DFT results

We ran PBEsol ΔSCF on r²SCAN+rVV10 geometries on a surface Ir atom (bonded to H and 9 Ir; level with the adsorbate-free surface's top heavy atom; one of 2 alike) beside reacted SiH2(NHtBu)2 (split into C8H20N2Si (on Ir) and 2 × H (on Ir)) on bare Ir(111) (coverage 0.63 per nm²) (remark: its lab check passed, but had no case like this; other products may be lower) and found that its Ir 4f7/2 core-level binding energy (CLBE, Fermi-level reference, aligned to one measured peak) is 60.36 eV and its Ir 4f7/2 binding energy shift relative to the substrate peak is -0.45 eV.

When GaN (P63mc) with B on 1.39% of the Ga sites (6.1×10²⁰ cm⁻³) (periodic array of neutral dopants, at the undoped r2SCAN lattice, no spin-orbit coupling) is calculated with r²SCAN (remark: not checked against measurements), the ΔE_V on doping (host-core aligned) is 0.007 eV, the spectral weight retained by the valence band edge is 98 %, the B share of the VB edge is 0.1 %, the ΔE_C on doping (host-core aligned) is -0.015 eV, the CBM spectral weight is 99 % and the fraction of the conduction band edge state on boron is 0.4 %.

We ran r²SCAN on an O atom (bonded to 2 Ga and 1 Zn; 3.48 Å from the defect) at an O vacancy (charge 0; the missing O was bonded to 3 Ga and 1 Zn; nearest metals Ga at 1.6 Å, Ga at 1.8 Å, Ga at 2.1 Å, Zn at 2.7 Å and Ga at 3.5 Å) in amorphous gallium zinc oxide with an atomic Ga:Zn ratio of 5:1 (remark: such values missed their lab check; a learned potential made the glass) and found that its ¹⁷O quadrupolar coupling constant C_Q is 6.25 MHz and its quadrupolar asymmetry parameter η_Q is 0.39.

When the band of the Hf-Cl stretch of Cl bonded to Hf (mixed with the antisymmetric Zr-O stretch of O bonded to Hf and two Zr; one mode per cell) at the reacting site after the step O-H* + HfCl4 → O-HfCl3* + HCl on hydroxylated monoclinic ZrO2(-111) (bridging OH density 4.5 nm⁻²) (1.3 nm² cell) is calculated with rev-vdW-DF2 (remark: such values missed their lab check in r2SCAN+rVV10; the product may have lower forms; less sure, as it couples to atoms that were held), the harmonic wavenumber is 337 cm-1.

When a Ga atom (bonded to 5 O; 3.61 Å from the defect) at interstitial H (charge +1; as a hydroxyl; nearest metals Ga at 2.4 Å, Zn at 2.5 Å, Ga at 3.1 Å, Ga at 3.2 Å and Ga at 3.3 Å) in a-In–Ga–Zn–O with cation ratio In:Ga:Zn = 1:4:1 is calculated with r²SCAN (remark: such values missed their lab check; a learned potential made the glass; includes a lasting rearrangement of the glass), the ⁷¹Ga QCC (C_Q) is 7.5 MHz and the quadrupolar asymmetry parameter η_Q is 0.19.

We ran r²SCAN on lithium in place of an tantalum atom in amorphous TaC (mean over sites) (remark: a learned potential made the glass) and found that its net Bader charge of Li is 0.87 e, its V_B(Li) is 3.2 Å^3, its on-site magnetic moment of Li is 0 μB and its nearest-neighbour distance from Li is 2.19 Å.

We ran r²SCAN on B on O's site in bixbyite In2O3 in Ia-3 (charge +5, B relaxed off the site, like an interstitial beside a vacancy) and found that its on-site force constant of B along the softest direction is 26.0 eV/Å², its on-site IFC of B (intermediate axis) is 29.6 eV/Å² and its largest eigenvalue of the on-site force-constant matrix of B is 33.4 eV/Å².

We ran r²SCAN+rVV10 on a C atom (in C5H4; bonded to H and 2 C, and to W of the surface; one of 2 alike) of the adsorbed product of the step C5H5* → C5H4* + H* (earlier: Cp is adsorbed alone) on pristine tungsten (110) substrate (coverage 0.88 per nm²) (remark: the product may have lower forms) and found that its carbon–hydrogen bond length is 1.08 Å, its smallest bond length d(C–C) is 1.42 Å, its C-C bond length (max) is 1.44 Å, its adsorbate–substrate bond distance d(C–W) is 2.32 Å and its vertical position with respect to the top non-H surface atom prior to adsorption is 2.5 Å.

We ran LAK on r²SCAN geometries on an O atom (neighbours Zn at 1.94 Å (which has 4 O), Zn at 1.97 Å (2 O), Ga at 1.97 Å (4 O), In at 2.15 Å (5 O); 3.28 Å from the defect) at an O vacancy holding one H (charge 0; as H on metal; the missing O was bonded to 1 In and 2 Zn; nearest metals Zn at 1.5 Å, Zn at 2.2 Å, In at 2.3 Å, Ga at 3.0 Å and Zn at 3.4 Å) in low-density amorphous InGaZnO4 (5.53 g/cm³) (remark: a learned potential made the glass; it may ionize in a larger cell; this form is never the stable one in HSE06) and found that its s-channel spin population in the atom's projector augmented-wave sphere is 0.004 electrons and its p contribution to the atom's net spin in its projector augmented-wave (PAW) sphere is 0.037 electrons.

We ran HSE06 on Ta_W in free-standing monolayer 2H-WSe2 under 2% biaxial compressive strain (remark: such sites, shapes and spins missed their lab check) and found that its M_tot (spin only, q = -1) is 0.0 μB, its Ta–Se bond length to the nearest neighbor (q = -1) is 2.55 Å and its Q_B(Ta) at q = -1 is 1.61 e.

When a C atom (in C2H2; bonded to H and C, and to Cl of the surface) of reacted C2H2 (turned into C2H2Cl (with Cl from the slab, on Si)) on Cl/Si(100)-(2×1) (1 ML, one Cl per dimer atom) (coverage 0.85 per nm²) is calculated with HSE06 ΔSCF on r²SCAN+rVV10 geometries (remark: other products may be lower; less sure, as electrons probably drifted into a level that the hole pulls down), the E_B(C 1s) (adsorbate-free surface E_vac = 0, calibrated to one experimental line) is 290.88 eV.

We ran RPBE on rescaled r²SCAN geometries on decohesion at a (0001) layer of manganese atoms substituting for ruthenium in Ru in P63/mmc, No. 194 (3.95 Mn per nm² or 1 per 4 primitive cells of the plane, neutral cell, cut between atomic planes 2.13 Å apart) (remark: not checked against measurements) and found that its energy per unit cross-sectional area to cleave into two relaxed surfaces is 4.70 J/m².